Formula, Case, Functional, Remark, Result
abstraction VCl4(g) + CH3(g) → VCl3(g) + CH3Cl(g), -, ωB97M-V//ωB97X-D3(BJ), this method missed its lab check on activation energies, H(TS) − H(separated reactants) at 298 K on the triplet (S = 1) surface 12.6 kJ/mol
gas-phase addition Mo((CH3)3CN)2Cl2 + HCl → Mo((CH3)3CNH)((CH3)3CN)Cl3, -, ωB97M-V//ωB97X-D3(BJ), not checked against measurements, enthalpy of the singlet transition state relative to the separated reactants at 298 K 11.2 kJ/mol
gas-phase ligand exchange SiH2I2 + SiH2I2 → SiHI3 + SiH3I, -, PW6B95-D3(BJ)//ωB97X-D3(BJ), not checked against measurements, enthalpy of the singlet transition state relative to the separated reactants at 298 K 147.7 kJ/mol
the gas-phase abstraction Pt(CH3)3Cp + CH3 → Pt(CH2)(CH3)2Cp + CH4, -, PBE0-D3(BJ)//ωB97X-D3(BJ), the same calculation in ωB97M-V missed its lab check on activation energies, "ΔH‡ (298 K, doublet path, vs. separated reactants) 30.5 kJ/mol"
the gas-phase protolysis AlH(CH3)2 + (CH3)2NNH2 → AlH(CH3N(CH3)NH)(CH3) + CH4, -, CCSD(T)//ωB97X-D3(BJ), the same calculation in ωB97M-V missed its lab check on activation energies, enthalpy of the singlet transition state relative to the separated reactants at 298 K 11.9 kJ/mol
gas-phase abstraction Ti(N(CH3)2)2Cl2 + H → Ti(N(CH3)2)2Cl + HCl, -, ωB97M-V//ωB97X-D3(BJ), this method missed its lab check on activation energies; a lower saddle may exist, "ΔH‡ (298 K, doublet path, vs. separated reactants) 55.2 kJ/mol"
the gas-phase ligand exchange SiHCl3 + BBr3 → SiBrCl3 + BHBr2, -, ωB97M-V//ωB97X-D3(BJ), not checked against measurements, enthalpy of the singlet transition state relative to the separated reactants at 298 K 105.0 kJ/mol
ligand-exchange pathway from SiH3Br + AlH3 to SiH4 + AlH2Br in the gas phase, -, ωB97M-V//ωB97X-D3(BJ), not checked against measurements, enthalpy of the singlet transition state relative to the separated reactants at 298 K 2.3 kJ/mol
the gas-phase abstraction Nb(CH3)3Cl2 + NH2 → Nb(CH2)(CH3)2Cl2 + NH3, -, r²SCAN-D4//ωB97X-D3(BJ), the same calculation in ωB97M-V missed its lab check on activation energies, "ΔH‡ (298 K, doublet path, vs. separated reactants) 0.9 kJ/mol"
the gas-phase abstraction Ru(Me-amd)2(CO)2 + CH3 → Ru(CH3NC(CH3)NCH2)(Me-amd)(CO)2 + CH4, "Me-amd: N,N'-dimethylacetamidinate", PBE0-D3(BJ)//ωB97X-D3(BJ), the same calculation in ωB97M-V missed its lab check on activation energies, "ΔH‡ (298 K, doublet path, vs. separated reactants) 11.5 kJ/mol"
gas-phase ligand exchange MoCp2Cl2 + Al(CH3)3 → Mo(CH3)Cp2Cl + Al(CH3)2Cl, -, PBE0-D3(BJ)//ωB97X-D3(BJ), not checked against measurements; spin-contaminated; a far lower saddle may exist, enthalpy of the singlet transition state relative to the separated reactants at 298 K 23.6 kJ/mol
ligand-exchange pathway from HfHF3 + SiH4 to HfH2F2 + SiH3F in the gas phase, -, PW6B95-D3(BJ)//ωB97X-D3(BJ), not checked against measurements; the saddle lies below the separated products, enthalpy of the singlet transition state relative to the separated reactants at 298 K 87.5 kJ/mol